Calculated properties

reaction Ru(C6H6)(tmm)* → Ru(C6H6)* + tmm* on Ru(0001), tmm: trimethylenemethane
functional: optB88-vdW//rev-vdW-DF2
remark: the same calculation in rev-vdW-DF2 missed its lab check; the path may rise further; only an estimate, as no saddle converged
activation barrier from the adsorbed reactant: 1.92 eV
energy of the transition state relative to the gas-phase reactant: 0.28 eV

the reaction MoO(acac)* → Mo(acac)* + O* on Mo(321), acac: acetylacetonate
functional: RPBE//rev-vdW-DF2
remark: the barrier may be far too high, as the path may not begin at the reactant's lowest pose
activation barrier from the adsorbed reactant: 1.13 eV

Rh–Cl bond scission of RhCl* to Rh* + Cl* over Rh(211)
functional: RPBE//rev-vdW-DF2
activation barrier from the adsorbed reactant: 0.20 eV